compound  symmetry  method  result
NiSnOS  P-1  r²SCAN  elastic stiffness constant C45 -1.4 GPa; elastic stiffness constant C46 2.8 GPa; elastic stiffness constant C56 -1.5 GPa
GeBr3Cl  Pmn2_1  r2SCAN+rVV10  volume per atom 32.8 Å³ per atom
Ba5As9  Fdd2  r2SCAN+rVV10  5d-projected local density of states at the Fermi level per eV per barium atom 0.14; 4s-projected local density of states at the Fermi level per eV per arsenic atom 0.005; 4p-projected local density of states at the Fermi level per eV per arsenic atom 0.25
Tl2MgO4  Imma  HSE06  computed E_g^dir 0.94 eV; computed electronic band gap E_g with SOC included 0.93 eV; computed minimum direct band gap with spin-orbit coupling 0.93 eV